Computed values

When a neutral Nb-on-Ti antisite in HfTiNbN3 in I4mm (30-atom cell, from the pure elements) is calculated with MACE-MPA-0 (machine-learned potential), the formation enthalpy is 1.29 eV.
When a neutral Si-on-C antisite defect (site 3 of 3) in Si₂CGe in Cm, #8 (36-atom cell, from the pure elements) is calculated with PBE+D3(BJ) (remark: doubtful: it includes the strain energy of another functional's geometry), the formation enthalpy is 0.17 eV.